formula  space group  functional  result
Sc$_2$MnPtC  P4/mmm, no. 123  r2SCAN  unscreened plasma energy of free electrons 4.09 eV; lowest plasmon 8.95 eV; sunlight absorbed by an opaque piece 46 %; daylight through a 10 nm film 38 %; mean interband ε2 from 800 to 2500 nm 28
FeNiPd$_{14}$  Amm2, no. 38  r2SCAN  magnetisation 0.46 T; spin polarisation at Fermi level -72 %